Computed values

Task: estimate the r2SCAN meta-GGA result for orthorhombic VCaLiO4 (Cmcm).
Answer: E_f -2.79 eV/atom

Q: What does HSE06 hybrid DFT give for triclinic S3O8 (P1)?
A: The computed energy gap is 6.09 eV.

Q: What does HSE06 hybrid DFT give for orthorhombic Ca3SiH2 (Cmcm)?
A: The total magnetic moment per atom is 0.00 Bohr magnetons per atom.

Q: What does HSE06 hybrid DFT give for rhombohedral thallous triiodide (R-3m)?
A: The computed E_g (direct) is 2.01 eV.

Task: estimate the r2SCAN+rVV10 result for tetragonal HgPt5As (P4/mmm).
Answer: E_f -0.14 eV/atom

Q: What does r2SCAN meta-GGA give for trigonal ZrNa2I6 (P-31m)?
A: The total magnetic moment per atom is 0.00 Bohr magnetons per atom.

Task: estimate the r2SCAN meta-GGA result for YGaAl (P-6m2).
Answer: lowest principal value of ρ_e-ph at 300 K from the r2SCAN functional 18.23 micro-ohm cm, resistivity anisotropy ρ_max/ρ_min (r2SCAN) 1.83, Ziman resistivity ρ_e-ph at T = 77 K (r²SCAN) 3.62 micro-ohm cm, r2SCAN phonon-limited TCR at 300 K 0.36 % per K, r2SCAN Drude scattering time τ at 300 K 10.4 fs and ħω_p (r²SCAN) 4.68 eV

Q: What does r2SCAN meta-GGA give for PdPtTe3 (R-3m)?
A: The solar absorptance α_s (flat surface) is 32 %, the plasmonic quality factor −ε_1/ε_2 at 633 nm is 0.58, the reflectivity R(λ = 633 nm) is 69 % and the visible light transmittance of a film 10 nm thick is 23 %.